DFT results

compound  system  functional  remark  result
Σ = 9 (221)[1$\bar{1}$0] symmetrical tilt boundary in fcc Ag  tension normal to the boundary at 0 K, lateral lattice fixed, 80-site bicrystal, minimum width 5.8 Å, boundary spacing 14 Å, 450 eV cutoff  r2SCAN  not checked against measurements  last normal stress before it first gives way 7.5 GPa
the aqueous conversion of [Zn(CH2N5)(OH)(H2O)3] (distorted trigonal bipyramidal, singlet, ligand bound by 1 ring N) to [Zn(CH3N5)(OH)2(H2O)] (tetrahedral, singlet, ligand bound by 1 ring N, protonated at ring N)  balanced by liquid water; ligand, in any protonation state: 5-aminotetrazolate  r²SCAN-D4/SMD//B3LYP-D4 with no outer waters  not checked against measurements  ΔG° at 25 °C 7.4 kJ/mol
an extra Hf atom in amorphous W2C  relaxed from the largest voids, mean over sites  r2SCAN  this method missed its lab check; a learned potential made the glass; the glass settled further at some sites; other atoms move most in some hops; single hops understate the barrier to diffusion  minimum migration energy for one hop 3.39 eV
SiH$_{3}$CH$_{3}$* dissociation to CH$_{3}$* and SiH$_{3}$* on the Si-terminated NbSi$_{2}$(10$\bar{1}$2) surface at a precoverage of 16.3 F nm⁻²  A = 1.53 nm²  rev-vdW-DF2  this method missed its lab check on clean surfaces' barriers; the layer has a lower arrangement that the search missed; the surface itself rearranges; the layer rearranges into a higher form than its reference, and a lower one may exist; may include a further rebuilding of the surface; a lower path, on which other bonds change too, may exist  saddle-point energy with respect to the gaseous reactant 4.29 eV